Simulation summary

[PET-OMat-S (machine-learned potential)] Al5In2As6Sb (Cm), Sn_{Al} center (site 1 of 5), 1 in 10: ΔE_sub = 1.04 eV
[r²SCAN] Ag2ZnGeTe4 (I-4), As substituting for Te, 1 in 16: ΔE_sub = 0.97 eV
[r2SCAN+D3(BJ)-ATM] 3R-MoS2 (R3m), Sb_{S} center (site 2 of 2), 1 in 32: ΔE_sub = 2.56 eV
[vdW-DF-cx] RhIr2Mo (Cmcm), Mn_{Rh} center, 1 in 8 (remark: doubtful: it includes the strain energy of another functional's geometry): ΔE_sub = -0.06 eV
[r²SCAN] Sr2Ru2O7 (I41/amd), N substituting for O (next to 4 Sr), 1 in 28 (remark: doubtful): ΔE_sub = 5.34 eV
[r²SCAN] Ca3Mg7Ag4 (C2/m), Pb substituting for Mg (site 4 of 4), 1 in 21: ΔE_sub = -0.39 eV
[HSE06] SnZnSeTe (Cm), Sb substituting for Se, 1 in 9 (remark: doubtful: it includes the strain energy of another functional's geometry): ΔE_sub = 1.72 eV
[r²SCAN] W2NCl8 (P-1), O_{N} center, 1 in 4 (remark: doubtful: it includes the strain energy of another functional's geometry): ΔE_sub = -1.98 eV
[MACE-MPA-0 (machine-learned potential)] Al2Ru3Ta (P4/mmm), Zr_{Ta} center, 1 in 4: ΔE_sub = 0.24 eV
[PBEsol] Al3Cu2 (P-3m1), Ni_{Cu} center, 1 in 12: ΔE_sub = -1.39 eV
[LDA] TiO (Pm), S_{O} center (site 1 of 9), 1 in 18 (remark: doubtful: it includes the strain energy of another functional's geometry): ΔE_sub = 5.03 eV
[AM05] LaSe2 (P2_1/c), Bi_{Se} center (next to 1 Se), 1 in 16 (remark: doubtful: it includes the strain energy of another functional's geometry): ΔE_sub = 1.03 eV
[PBEsol] TaTi5 (P-62m), Mo_{Ta} center, 1 in 6: ΔE_sub = 0.15 eV
[MACE-MPA-0+D3(BJ) (machine-learned potential)] MgHg2Zn5S8 (P3m1), Ga substituting for Zn (site 4 of 5), 1 in 15: ΔE_sub = 0.31 eV
[SevenNet-0 (machine-learned potential)] LaAl3Si (I4mm), Ga substituting for Al (5-fold site), 1 in 15: ΔE_sub = -0.20 eV
[HSE06] Sc3SiC (Pm-3m), Ni_{Si} center, 1 in 7 (remark: doubtful: it includes the strain energy of another functional's geometry): ΔE_sub = 1.27 eV